Calculations on an O atom (bonded to 1 Ga and 2 Zn; 3.56 Å from the defect) at interstitial H (charge -1; as H on metal; nearest metals Zn at 1.6 Å, Zn at 1.8 Å, Zn at 3.3 Å, Ga at 3.4 Å and Ga at 3.7 Å) in reduced-density amorphous InGaZnO4 (ρ = 5.24 g cm⁻³) with LAK on r²SCAN geometries (remark: such values missed their lab check; a learned potential made the glass; usually not the lowest form at this charge; the sign means little, as η is near 1) yield a quadrupole coupling C_Q of ¹⁷O of 3.75 MHz.